{"formula": "AlN (P63mc) with Se on 6.25% of the N sites (3.0×10²¹ cm⁻³)", "case": "periodic array of neutral dopants, at the undoped r2SCAN lattice, no spin-orbit coupling", "xc": "TASK on r2SCAN geometries", "remark": "not checked against measurements; the structure may be peculiar to so small a cell", "computed ε̄_p(min) − EV of the in-gap Se p level, minority spin [eV]": 0.070, "computed minority-spin Se p gap-level bottom above the VBM [eV]": -0.76, "computed minority-spin Se p gap-level top, E − E_VBM [eV]": 0.55, "percent occupancy of the minority-spin Se p level in the forbidden gap [%]": 100, "share on Se of the minority-spin Se p level in the gap [%]": 33}